[HISS] intermetallic SrPdZnGa₂ (I-4m2, tetragonal), (100)-oriented surface, film 8.7 angstroms in thickness: workfunction = 3.64 eV
[r2SCAN+D3(BJ)] lithium lutetium sulfide LiLuS₂ (I4₁/amd, tetragonal), (001)-oriented surface, film 8.1 angstroms in thickness: E_vac − E_VBM = 5.24 eV
[rVV10] calcium squarate (CaC₄O₄) (I4₁/amd, tetragonal), (110)-oriented surface, film 9.7 angstroms in thickness: calculated minimum direct band gap = 3.349 eV
[PET-MAD-S 1.6 (machine-learned potential)] Mg4Pt2Ag (R-3m): bulk modulus K = 79 GPa